Calculated properties

LaGaAsBi in C2221, no. 20 / PET-MAD-S 1.6 (machine-learned potential) / volume per atom: 26.7 Å³ per atom
Cd2Mg2Se3Te in P3m1 / HSE06 / calculated energy band gap: 1.38 eV
AuCu2Mg in I-4m2 / WC / electronic DOS in a window of about ±0.2 eV centered on the Fermi energy: 0.294 states/eV per atom / avg. Fermi velocity vF: 11.08 10⁵ m/s
Cs2KVBr6 (cesium potassium vanadium bromide) in Fm-3m, no. 225, ferromagnetically ordered / sX-LDA / total magnetic moment per atom: 0.20 Bohr magnetons per atom
BaSb (barium antimonide) in P63/mmc, no. 194 / PBEsol+D3(BJ) (remark: doubtful: it includes the strain energy of another functional's geometry) / energy relative to the P-62m phase: 345.1 meV atom⁻¹
KBiZr2O6 in R3 / r2SCAN (remark: doubtful) / orientationally averaged effective hole mass (harmonic average): 5.719 mₑ
C2N4O4Se3 in C2/c, no. 15 / optPBE-vdW (remark: doubtful) / orientationally averaged effective hole mass (harmonic average): 3.058 mₑ
BaTa4O6 in P4/mmm / vdW-DF3-opt2 / electronic DOS in a window of about ±0.4 eV centered on the Fermi energy: 0.211 states/eV per atom
Y5CoHg4 intermetallic in P4/mmm, no. 123, at 2 GPa / HSE06 / electronic DOS in a window of about ±0.2 eV centered on the Fermi energy: 0.501 states/eV per atom / spin polarization around the Fermi energy: 0.74 % / largest atomic spin magnetic moment: 1.797 Bohr magnetons
Hg4ZnSeTe4 in I-4m2, no. 119, -1% (001) biaxial strain / PET-OMAD-S (machine-learned potential) / volume per atom: 31.9 Å³ per atom
MgAgCd2Te4 (magnesium silver cadmium telluride) in Ama2, no. 40, same cell size and shape as MgAgZn2Te4 / vdW-DF-cx / electronic DOS in a window of about ±0.4 eV centered on the Fermi energy: 0.410 states/eV per atom
AsS in P63/mmc, at 4.5 GPa / TASK / electronic DOS in a window of about ±0.2 eV centered on the Fermi energy: 0.393 states/eV per atom